* O2-CoLiO2 in No. 186: PET-OMat, on slabs that it relaxed and DFT didn't Wulff-averaged surface energy from slabs optimized solely with a machine-learned force field 1.10 J m-2, fraction of the equilibrium crystal shape covered by its dominant {hkl} family, from slabs relaxed only with a machine-learning potential 56 %, equilibrium crystal shape (ECS) flatness with MLFF-only slab relaxation 1, elongation of the equilibrium crystal shape from slabs relaxed only with a machine-learning interatomic potential 1.11, Wulff shape sphericity from slabs relaxed only with a machine-learned potential 0.93